Within DD-PBE0 on HSE06 geometries, Mg on Ti's site next to a vacancy of O in rutile TiO2 in P42/mnm (charge -1, spin 1/2, about C1 symmetry, nucleus: O with 2 Ti at 1.83 to 1.97 Å and 1 Mg at 1.97 Å, 1.97 Å from the atom with the most spin) (remark: the sign means little, as η is near 1) is found to have a quadrupole coupling eQVzz/h of ¹⁷O of -1.93 MHz.